LDA run on monoclinic calcium lead molybdenum oxide CaPb₂MoO₆ [C2/m] finished: calculated energy band gap = 1.36 eV
BEEF-vdW run on trigonal hafnium telluride HfTe₂ [P-3m1] finished: DOS near E_F (about ±0.4 eV) = 0.272 states/eV per atom
PBEsol run on orthorhombic ordered TiRh₂Si₀.₅Ge₀.₅ [Cmmm] (remark: doubtful: it relaxed to a cell whose proportions differ from the given one's by over 8%) finished: calculated energy band gap = 0.00 eV
PET-OMat-S (machine-learned potential) run on tetragonal ordered Ba₀.₅Sr₀.₅GaAl [P4mm] finished: volume per atom = 27.2 Å^3/atom
HISS run on TaNb3S8 [C2/m] finished: calculated energy band gap = 0.00 eV
r2SCAN run on tetragonal intermetallic TaPd₂ [I4/mmm] finished: DOS near E_F (about ±0.2 eV) = 0.442 states/eV per atom, Fermi-surface average of v_F = 4.527 10⁵ m/s
PBEsol run on trigonal hafnium tungsten nitride HfWN [P31m] finished: minimum optical phonon frequency ω_min at the Γ point (imaginary modes negative) = 107.7 cm⁻¹, phonon contribution to the basal-plane electrical resistivity at room temperature = 44.91 micro-ohm cm, phonon resistivity ρ_ph parallel to c at room temperature = 23.78 micro-ohm cm, electron-phonon coupling strength λ = 0.353, electron mean free path at room temperature = 5.732 nm
r2SCAN run on anatase TiO₂ [I4₁/amd], uniaxial strain ε = +1.5% along [110] finished: lattice constant a = 3.803 Å, c lattice constant = 9.531 Å, density ρ = 3.848 g/cm3, mean nearest-neighbour distance = 1.943 Å, smallest first-neighbour distance of oxygen = 1.943 Å, maximum first-shell O–neighbour separation r_max = 1.984 Å [measured: unstrained TiO2 (anatase, I41/amd): a = 3.784, c = 9.507 Å, density = 3.9 g/cm³ (theoretical density)]